Task: estimate the r2SCAN+rVV10//rev-vdW-DF2 result for the reaction HI* → H* + I* on Mo(110) precovered with 3.6 PF3 per nm² (1.12 nm² cell) (remark: the same calculation in rev-vdW-DF2 missed its lab check on clean surfaces' barriers; the clean surface was searched harder than the layer; the saddle is mainly another motion than the bond's breaking; the clean surface's value is doubtful).
Answer: energy of the transition state less that on the clean surface, both relative to the gas 0.01 eV

Q: What does r2SCAN+rVV10 give for SiHCl3 adsorbed on amorphous Al2O3 with 7.2 F per nm² (molecular adsorption, coverage 0.90 nm⁻²) (remark: one small patch, and a learned potential made the glass; the surface is metastable, as it has a lower form; at best metastable, as a reacted form is lower in r2SCAN+rVV10)?
A: The shortest bond from adsorbate Cl to surface Al is 2.59 Å, the largest change in Si-Cl bond length on adsorption is 0.075 Å and the largest change in Si-H bond length on adsorption is -0.008 Å.

Task: estimate the r2SCAN+rVV10 result for the etch step *Al + *NH + HCl(g) + H2O(g) → *Al-Cl + *NH-H + H2O(g) (HCl splitting its H-Cl bond over Al and NH, with H2O as the proton's relay) on AlN(10-10), with one OH on each top Al and one H on each top N (0.93 nm² cell) (remark: the saddle covers only a later part of the step; the surface is metastable, as it has a lower form).
Answer: change in the cell's outward dipole (at the transition state, from the surface before the step) -0.15 e Å

Task: estimate the HISS result for vanadium replacing Ge in rutile GeO2 (P4_2/mnm) (total magnetization (μB): 1 for q = 0, 2 for q = -1) (remark: such values missed their lab check).
Answer: relaxation energy (charge 0, from the geometry of charge -1) 0.98 eV, Huang Rhys factor (charge 0, from the geometry of charge -1) 12, effective phonon energy (charge 0, along the 0/-1 configuration coordinate) 82 meV, relaxation energy (charge -1, from the geometry of charge 0) 0.99 eV, Huang Rhys factor (charge -1, from the geometry of charge 0) 12 and effective phonon energy (charge -1, along the 0/-1 configuration coordinate) 81 meV

Q: What does r2SCAN+rVV10 give for a freestanding (001)-oriented Hf0.5Zr0.5O2 thin film 6 cation layers thick, cut from the ferroelectric orthorhombic Pca2_1 phase (polar c axis, alternate Hf and Zr layers, 1 × 2 in-plane cell, OH⁻/H⁺ passivation (2 of each, OH⁻ on the positive face, H⁺ on the negative face), 1 Ca-for-Hf substitution and 1 O vacancy per 53 Å² cell, dopants in the middle of the film) (remark: not checked against measurements; includes a rearrangement of a face)?
A: The solution energy (taking up rock-salt CaO and giving off monoclinic HfO2) is 0.149 eV per Ca.

Task: estimate the HSE06 on r2SCAN+rVV10 geometries result for layered hexagonal phase of AlN with an yttrium cation fraction of 8.33%, constrained to stay flat (epitaxially strained to the (0001) plane of the wurtzite phase at +3% biaxial strain, single Al44Y4N48 SQS) (remark: this method missed its lab check).
Answer: calculated band gap (counting any defect levels) 3.90 eV

Q: What does r2SCAN give for an O atom (bonded to 3 In; 3.86 Å from the defect) at interstitial H (charge +1; as a hydroxyl; nearest metals Zn at 2.4 Å, Zn at 2.5 Å, Zn at 2.7 Å, In at 2.8 Å and Zn at 3.0 Å) in amorphous ternary oxide containing indium and zinc in a mole ratio of 1 to 3 (remark: such values missed their lab check; a learned potential made the glass)?
A: The quadrupole coupling C_Q of ¹⁷O is 4.43 MHz and the field-gradient asymmetry η is 0.85.

Q: What does r2SCAN+rVV10 give for the reaction O-H* + O-Ta(NMe2)4* → (O)2Ta(NMe2)3* + HNMe2 (later ligand exchange; following O-H* + Ta(NMe2)5 → O-Ta(NMe2)4* + HNMe2; the grafted Ta is bonded to two O of the surface) on hydroxylated m-ZrO2(001) with 7.5 bridging OH per nm² (1.07 nm² supercell) (remark: this method missed its lab check on barriers; other bonds change too)?
A: The overall barrier (largest rise from any state to a later one, desorption included) is 0.65 eV.

Q: What does r2SCAN+rVV10 give for the etch step (*N)2SiF2 + F2(g) → (*N)SiF3 + *NF (F2 breaking the Si-N back bond; once the site has reacted with 1 HF) on a-Si3N4 (4.3 F nm⁻², 4.3 NH nm⁻²) (attack on the 1.74 Å bond of the Si with pre-reaction bonds to F (1.58, 1.58 Å) and N (1.72, 1.74 Å), in a cell of 1.16 nm²) (remark: one patch of a glass that a learned potential made; one site of one small amorphous model; the surface is metastable, as it has a lower form)?
A: The highest occupied level of the slab (before the step, relative to vacuum) is -6.28 eV and the lowest unoccupied level of the slab (before the step, relative to vacuum) is -2.10 eV.

Task: estimate the optB88-vdW//rev-vdW-DF2 result for SiHCl3 adsorbed on Si-terminated CoSi2(111) precovered with 0.7 iPr-dad per nm² (1.49 nm² cell, iPr-dad: 1,4-diisopropyl-1,4-diazabutadiene) (remark: the same calculation in rev-vdW-DF2 missed its lab check on clean surfaces).
Answer: adsorption energy (negative if bound) -0.64 eV

Q: What does LAK on r2SCAN geometries give for an O atom (bonded to 2 In and 2 Zn; 2.89 Å from the defect) at an O vacancy (charge 0; the missing O was bonded to 1 In and 2 Zn; nearest metals Zn at 1.4 Å, Zn at 1.7 Å, In at 1.9 Å, Zn at 3.4 Å and Zn at 3.5 Å) in amorphous ternary oxide containing indium and zinc in a mole ratio of 1 to 1 (remark: such values missed their lab check; a learned potential made the glass; the sign means little, as η is near 1)?
A: The quadrupole coupling C_Q of ¹⁷O is 1.02 MHz.

Task: estimate the r2SCAN+rVV10 result for a rearranged model of F-containing a-SiO2 with HF adsorbed at an areal density of 4.1 nm⁻² (1.45 nm² surface cell) (remark: a rebuilt layer, which a real surface needn't reach; one patch of a glass that a learned potential made).
Answer: mean Bader charge before the modification (lifted surface O bonded to 1 H of the added atoms) -1.68 e, mean Bader charge after the modification (lifted surface O bonded to 1 H of the added atoms) -1.49 e, mean length of the intact back bonds to Si before the modification (lifted surface O bonded to 1 H of the added atoms) 1.602 Å and mean length of the intact back bonds to Si after the modification (lifted surface O bonded to 1 H of the added atoms) 1.613 Å

Q: What does r2SCAN on HSE06 geometries give for an interstitial Mo atom (Mo_i) in 4H-SiC (4H polytype, charge +1, spin 1/2, about C3v symmetry, nucleus: C with 4 Si at 1.88 Å, 5.08 Å from the atom with the most spin, mean of 3 alike) (remark: in a test radical the isotropic part was over 25% off the all-electron value)?
A: The isotropic ¹³C hyperfine coupling a is 5.53 MHz and the axial ¹³C hyperfine coupling b (A∥ = a + 2b) is 0.69 MHz.

Q: What does ωB97X-D3(BJ) give for the gas-phase ligand exchange W(CH3)F5 + Al(CH3)3 → W(CH3)2F4 + Al(CH3)2F?
A: The W-F distance (reacting bond in the first reactant) is 1.84 Å, the W-F Mayer bond order (reacting bond in the first reactant) is 1.07, the Hirshfeld charge on the W in the first reactant is 0.93 e, the Al-C distance (reacting bond in the second reactant) is 1.96 Å, the Al-C Mayer bond order (reacting bond in the second reactant) is 1.05 and the Hirshfeld charge on the Al in the second reactant is 0.59 e.

Q: What does HSE06 give for O interstitial near the Al2O3–Ge(001) interface (0.5 Å into the Ge from interface 2, the lower (001) face of Ge against Al2O3, bonded to 3 Ge at charge 0, bonded to 1 Al + 2 Ge at charge -2) (remark: one site in one model; shallow levels aren't counted)?
A: The stable charge across the gap of Ge is 0.00 e.

Task: estimate the r2SCAN+rVV10 result for the etch step (*Si)SiCl3 + Cl(g) → *Si• + SiCl4(g) (Cl• breaking the last Si-Si back bond; once the site has reacted with 2 HCl) on mono-H-terminated Si(110), one H per top-layer Si (1.25 nm² surface cell) (remark: the group breaks off before the etchant binds).
Answer: Si-Cl distance at the transition state (a bond that the reaction forms) 3.88 Å, Si-Si distance at the transition state (a bond that the reaction breaks) 3.43 Å and lower bound on the transition state's imaginary frequency 89 cm-1

Q: What does LC-ωPBE-D3(BJ)/SMD//B3LYP-D4 give for wet-chemical scission of the zirconium silicate model compound Zr(OSiH3)2(OH)–OSiH3 at its Zr–O bond by aqueous H2O2 along a pathway that conserves the O–O bond (3 additional explicit waters, etchant concentration 1 mol/L, via initial coordination of the entering group to the metal) (remark: this method missed its lab check; the metal has fewer neighbors than in many solids, so may react far more easily than its film; the metal may hold too few waters; ωB97M-V's barriers on metals are below measured ones; forms with a further bridge, which can be much lower, were left out)?
A: The Gibbs energy barrier at 25 °C (largest rise from the reactants or any minimum reached first) is 36.3 kJ/mol and the log10 of the Eyring rate per bond in s⁻¹ (25 °C, 1 mol/L of etchant) is 6.4.

Task: estimate the RPBE//rev-vdW-DF2 result for the reaction CH3CH2CH* → CH3CH2C* + H* on Al/Cu-terminated θ-CuAl2(101).
Answer: activation barrier from the adsorbed reactant 1.22 eV

Q: What does HSE06 on r2SCAN geometries give for a Zn atom (bonded to 4 O at 1.90 to 2.06 Å) in amorphous In-Ga-Zn oxide (In:Ga:Zn = 1:1:4) (defect-free, quenched sample 5) (remark: such values missed their lab check; a learned potential made the glass)?
A: The quadrupole coupling C_Q of ⁶⁷Zn is -21.8 MHz.

Q: What does r2SCAN on r2SCAN+rVV10 geometries give for a C atom (bonded to 2 C and O) of intact adsorbed hexafluoroacetylacetone (enol) on F-terminated amorphous HfO2 (6.7 F nm⁻²) (adsorbate coverage of 0.84 per nm²) (remark: one small patch, and a learned potential made the glass; the surface is metastable, as it has a lower form; a bond of the surface opens)?
A: The Bader charge of C (ground state) is 0.42 e, the Bader charge of C (with the core hole, counting its charge) is -0.54 e and the adsorbate's gain of Bader electrons with the core hole (which overstates the charge transfer) is 0.25.

Q: What does r2SCAN on r2SCAN+rVV10 geometries give for a freestanding (111)-oriented Hf0.5Zr0.5O2 thin film 4 cation layers thick, cut from the ferroelectric orthorhombic Pca2_1 phase (polar axis: c, ordering: alternate Hf and Zr planes, cell area: 45 Å², adsorbed per face: 4 H2O/cell, positive-to-negative face transfer: 1 H⁺/cell) (remark: not checked against measurements; some molecules are loosely bound and turn easily; sensitive to the arrangement of H)?
A: The vacuum level at the polarization's positive face minus that at its negative face is 0.95 eV.

Q: What does HISS give for C on O's site with added F near the interface of amorphous Al2O3 on amorphous InGaZnO4 (1.2 Å into the amorphous InGaZnO4 from interface 1) (remark: one site in one model; one charge is only metastable; the glass itself may hold the carrier; a nearby site is lower; a lower state of another sort isn't counted; includes a wider rearrangement of the stack; its depth differs with its charge; the same calculation in HSE06 missed its lab check)?
A: The transition level above valence band of amorphous InGaZnO4 (+3/-1) is 3.71 eV.

Task: estimate the optB88-vdW//rev-vdW-DF2 result for RhCl(PF3)2 adsorbed on Si-precovered Rh(211) with 4.5 Si atoms per nm² (surface cell area 1.78 nm²) (remark: the same calculation in rev-vdW-DF2 missed its lab check on clean surfaces; a bond is so stretched that an adsorbate may be little more than its pieces; it may split as it lands; an adsorbed state may be short-lived).
Answer: change in adsorption energy from the clean surface (positive if weaker) 0.04 eV

Q: What does DD-PBE0 on HSE06 geometries give for Be on C's site next to a vacancy of C in C (Fd-3m) (charge -1, spin 1/2, about Cs symmetry, nucleus: C with 4 C at 1.51 to 1.55 Å, 1.51 Å from the atom with the most spin)?
A: The isotropic ¹³C hyperfine coupling a is -16.3 MHz, the axial ¹³C hyperfine coupling b (A∥ = a + 2b) is 1.08 MHz and the net spin on the atom (in its Voronoi cell) is -0.002 electrons.

Q: What does HSE06 give for interstitially incorporated H close to where the SiO2 film meets the 4H-SiC(1-100) substrate (5.6 Å into the 4H-SiC from interface 2, bonded to 1 C at charge +1, bonded to 4 Si at charge -1) (remark: one site in one model; a metastable level; this method missed its lab check)?
A: The transition level above valence band of 4H-SiC (+1/0) is 2.38 eV, the transition level below conduction band of 4H-SiC (+1/0) is 0.76 eV, the transition level above valence band of amorphous SiO2 (+1/0) is 4.87 eV, the transition level below conduction band of amorphous SiO2 (+1/0) is 2.61 eV, the transition level above valence band of 4H-SiC (0/-1) is 1.16 eV and the transition level below conduction band of 4H-SiC (0/-1) is 1.98 eV.

Task: estimate the r2SCAN result for an In atom (bonded to 5 O and 1 H; to 5 O without the defect; 2.18 Å from the defect) at an O vacancy with one H 2.8 Å away (charge -1; as H on metal; the missing O was bonded to 3 In; the metals nearest to the vacant site are In at 1.5 Å, In at 1.9 Å, In at 2.3 Å, In at 2.8 Å and In at 3.4 Å) in amorphous In-Zn oxide (In:Zn = 5:1) (remark: not checked against measurements; a learned potential made the glass; metals trap two of the electrons, and in HSE06 such forms are almost never as stable as charge +1; without the cell's charged background, about 0.2 eV higher per unit of positive charge; with the core hole its sign may differ).
Answer: initial-state In 1s binding-energy shift (relative to its element's mean in the defect-free film) -0.05 eV and initial-state In 1s binding-energy shift (relative to the same atom without the defect) -0.10 eV

Task: estimate the r2SCAN+rVV10 result for an antiparallel bilayer of H-WTe2 on HfS2 with its upper layer shifted 5/6 of the cell's long diagonal from AbC CbC stacking (sites lettered from the bottom, anions in capitals, strained to a common lattice, AbC AcA is at 1/3) (remark: not checked against measurements; rough, as the gap is nearly or fully closed).
Answer: energy relative to AbC AcA stacking 55.71 meV per unit cell, interlayer spacing between the facing atomic planes 3.648 Å and electrostatic potential step (vacuum above minus below) 278.6 mV

Q: What does r2SCAN+rVV10 give for the reaction Sn* + 4 F* + 3 H(Me2amd)(g) → Sn vacancy + SnF(Me2amd)3(g) + 3 HF(g) (Me2amd = N,N'-dimethylacetamidinate) at a top Sn atom (originally bonded to 5 O and 1 F) on fluorinated rutile SnO2(110) surface with F coverage of 9.3 nm⁻² (1.29 nm² surface cell) (remark: this method missed its lab check on which materials etch; sensitive to the slab's thickness)?
A: The overall reaction energy per atom removed is 5.91 eV.

Q: What does RPBE on r2SCAN geometries give for an Zr atom inserted into amorphous Hf41Si11N48 (relaxation started from the biggest holes in the network, averaged over sites) (remark: the same calculation in r2SCAN missed its lab check; a learned potential made the glass; some hops end in hardly any well; single hops understate the barrier to diffusion)?
A: The barrier of the easiest single hop is 1.28 eV and the solution energy at the easiest hop's saddle (against bulk Zr) is 1.44 eV.

Task: estimate the RPBE//rev-vdW-DF2 result for CH3CCHC(CH2)O(ads) → CH2CCHC(CH2)O(ads) + H(ads) on NiSi(010) (Ni/Si termination, b < a < c).
Answer: activation barrier from the adsorbed reactant 1.08 eV

Task: estimate the RPBE+D4 result for W_Si at the coincidence-site-lattice interface between Si-terminated CoSi2(111) and bilayer graphene (1.10 nm² per solute atom, 3:7 coincidence of surface unit cells, 10.9° in-plane rotation, strain in graphene of 0.1% and 0.1%) (remark: the same calculation in r2SCAN missed its lab check; an idealized interface, with no sites tried inside the graphene).
Answer: Rice-Wang change in the work of separation per solute atom (negative if embrittling) (solute on the CoSi2 fracture surface) 0.03 eV

Q: What does PBEsol give for a kink in the B step (close-packed, with a triangular microfacet) on the (111) surface of Al (Fm-3m) (unreconstructed, from the vicinal (9 11 5) surface with kinks 7.1 Å apart and terraces 8.2 Å wide)?
A: The lowering of the kink energy by relaxation is 42 meV and the number of missing neighbours per kink (within 3.41 Å, beyond the straight step's) is 1.